crystal, space group, system, method, remark, result
2H-tungsten disulfide, -, Rh-on-W substitution (Rh_{W}), DD-RSH-CAM, less sure for a partly filled d or f shell; a charge may not be stable, transition level above valence band (+1/0) 0.06 eV; transition level below conduction band (+1/0) 1.55 eV
"Si(110), with one H on each top Si atom", -, "reaction Si-H* + SiMe3(NMe2) → Si-NMe2* + SiHMe3 (SiMe3(NMe2) = (dimethylamino)trimethylsilane), 1.25 nm² cell, gas at 10 Pa", transition-state theory on optB88-vdW//r2SCAN+rVV10, r2SCAN+rVV10 missed its lab check on sticking probabilities; with estimated vibrations, log10 of the rate constant of the reaction from the adsorbed state in s⁻¹ (250 °C) -12.8
NiSi2 (nickel disilicide), "Fm-3m, no. 225", "nickel atoms randomly occupying silicon lattice sites, 4% of Si sites, equivalent to 2.9 per 100 total lattice sites, no thermal vibrations, isotropic average", r2SCAN + Kubo-Greenwood on PBEsol geometries, not checked against measurements, residual resistivity 31.8 μΩ cm; residual resistivity per defect concentration 11 μΩ cm per % of sites
Ta2Si (ditantalum silicide), "I4/mcm, no. 140", Ta_Si–V_Si defect complex, PBEsol + transition-state theory with r2SCAN vibrations, the same calculation in r2SCAN missed its lab check on diffusion in compounds; a lower path may exist, log10 of the defect's own diffusion coefficient in cm²/s at 300 °C (in the basal plane) -54.7
gaseous HfCl2(OiPr), -, name: dichloro(isopropoxo)hafnium, binary-encounter-Bethe (BEB) theory on Hartree-Fock orbitals with an ωB97M-V threshold, not checked against measurements; Hartree-Fock's electronic state may differ from DFT's, "electron-impact ionization rate coefficient (Maxwellian electrons, kT = 2 eV) 6.1e-16 m³/s; electron-impact ionization rate coefficient (Maxwellian electrons, kT = 3 eV) 4e-15 m³/s; electron-impact ionization rate coefficient (Maxwellian electrons, kT = 5 eV) 2.5e-14 m³/s; electron-impact ionization rate coefficient (Maxwellian electrons, kT = 10 eV) 1.3e-13 m³/s"
"α-quartz SiO2(0001) with 9.7 OH per nm², all in geminal Si(OH)2 pairs", -, "etch step (*O)2SiF(OH) + H2O(g) → (*O)SiF(OH)2 + *OH (H2O breaking the Si-O back bond), surface area of 1.44 nm² per cell", RPBE//r2SCAN+rVV10, r2SCAN+rVV10 missed its lab check on barriers; a higher saddle may lie on the way, activation barrier (from the adsorbed state) 1.84 eV; transition-state energy (relative to the separated reactants) 1.63 eV; reverse barrier 1.14 eV
"hydroxylated monoclinic ZrO2(-111), with 4.5 bridging OH per nm²", -, "reaction O-H* + MoO2Cl2 → O-MoO2Cl* + HCl at a full inhibitor layer of (dimethylamino)trimethylsilane (bound by SiMe3(NMe2) + H* → SiC3H9* + C2H7N; 3.0 per nm²), less one molecule per cell,, 1.33 nm² cell, gas at 10 Pa", transition-state theory on rev-vdW-DF2//r2SCAN+rVV10, "not checked against measurements; from a constrained structure, not a true saddle; the products lie above the transition state; with estimated vibrations", log10 of the rate constant of the reaction from the adsorbed state in s⁻¹ (400 °C) 12.6; log10 of the reaction probability per collision (400 °C) 0.0
interstitial H near the interface of SiO2 on Si(110), -, "0.0 Å into the Si from interface 2, bonded to 1 O at charge +1, bonded to 1 Si at charge -1", HSE06, one site in one model, "net spin moment (charge state -1) 0.00 μB; length of the H atom's shortest bond, to Si (charge state -1) 1.519 Å; intrinsic atomic orbital (IAO) charge of the H atom (charge state -1) -0.17 e"
"Y-doped layered hexagonal AlN (33.3% of cation sites, layers held flat)", -, "zero pressure, one Al32Y16N48 SQS", r2SCAN+rVV10, -, volume per cation site 24.44 Å³; c/a ratio 1.293
gaseous SnMeF3⁻, -, "doublet, anion of: trifluoro(methyl)tin", ωB97X-D3(BJ), -, zero-point energy 1.093 eV; lowest harmonic wavenumber 60 cm-1; highest harmonic wavenumber 3166 cm-1
interstitial C at the coincidence interface of Al3Sc(111) with two sheets of graphene, -, "one solute atom per 0.87 nm², matched at 3:16 surface cells, rotated by 30°, graphene strained by 1.8% and 1.8%", r2SCAN+rVV10, "not checked against measurements; an idealized interface, with no sites tried inside the graphene; may not be fully relaxed", free-surface segregation energy from an interstitial site in bulk Al3Sc (negative if bound) (solute on the graphene fracture surface) 5.43 eV
gas-phase ion-pair formation e⁻ + GeCl4(py) → GeCl4⁻ + pyridine⁺ + e⁻, -, py: pyridine, ωB97M-V//ωB97X-D3(BJ), not checked against measurements, thermochemical threshold energy at 0 K 7.35 eV